Simulation summary

Calculations on YbZn2As2 (space group P-3m1) with DFT-r2SCAN yield a Pugh ratio (K/G) of 1.75, a speed of longitudinal sound waves of 4.04 km/s, a sound velocity vT (shear mode) of 2.30 km/s, an average sound speed v_avg of 2.55 km/s, a Debye temperature θD of 278 K and a κL,min of 0.64 W m-1 K-1. With DFT-r2SCAN, we obtain for TaWGe (space group P-62m) (remark: metallic, and in good metals electrons carry most of the heat) a Pugh ratio (K/G) of 2.15, a speed of longitudinal sound waves of 5.09 km/s, a sound velocity vT (shear mode) of 2.73 km/s, an average sound speed v_avg of 3.05 km/s, a Debye temperature θD of 361 K and a κL,min of 0.93 W m-1 K-1. With DFT-r2SCAN, we obtain for ScMgAu₄Zn₂ (space group R-3m) (remark: metallic, and in good metals electrons carry most of the heat) a Pugh ratio (K/G) of 4.86, a speed of longitudinal sound waves of 3.48 km/s, a sound velocity vT (shear mode) of 1.40 km/s, an average sound speed v_avg of 1.58 km/s, a Debye temperature θD of 184 K and a κL,min of 0.53 W m-1 K-1. With DFT-r2SCAN, we obtain for ScNi₆Al₆ (space group Immm) (remark: metallic, and in good metals electrons carry most of the heat) a Pugh ratio (K/G) of 1.75, a speed of longitudinal sound waves of 7.09 km/s, a sound velocity vT (shear mode) of 4.04 km/s, an average sound speed v_avg of 4.49 km/s, a Debye temperature θD of 569 K and a κL,min of 1.5 W m-1 K-1. With r2SCAN+rVV10, we obtain for TiNbSe₄ (space group P2/m) (remark: metallic, and in good metals electrons carry most of the heat) a Pugh ratio (K/G) of 1.91, a speed of longitudinal sound waves of 3.43 km/s, a sound velocity vT (shear mode) of 1.90 km/s, an average sound speed v_avg of 2.12 km/s, a Debye temperature θD of 223 K and a κL,min of 0.50 W m-1 K-1. Calculations on Zr₅FeRu₄ (space group P4/mmm) with DFT-r2SCAN (remark: metallic, and in good metals electrons carry most of the heat) yield a Pugh ratio (K/G) of 2.17, a speed of longitudinal sound waves of 5.70 km/s, a sound velocity vT (shear mode) of 3.04 km/s, an average sound speed v_avg of 3.40 km/s, a Debye temperature θD of 393 K and a κL,min of 0.99 W m-1 K-1. Calculations on BaN₄ (space group P-1) with DFT-r2SCAN (remark: metallic, and in good metals electrons carry most of the heat) yield a Pugh ratio (K/G) of 2.27, a speed of longitudinal sound waves of 4.11 km/s, a sound velocity vT (shear mode) of 2.16 km/s, an average sound speed v_avg of 2.42 km/s, a Debye temperature θD of 283 K and a κL,min of 0.72 W m-1 K-1. Calculations on SrRu2Ga2C (space group P4/mmm) with DFT-r2SCAN (remark: metallic, and in good metals electrons carry most of the heat) yield a Pugh ratio (K/G) of 1.43, a speed of longitudinal sound waves of 5.93 km/s, a sound velocity vT (shear mode) of 3.57 km/s, an average sound speed v_avg of 3.95 km/s, a Debye temperature θD of 465 K and a κL,min of 1.1 W m-1 K-1.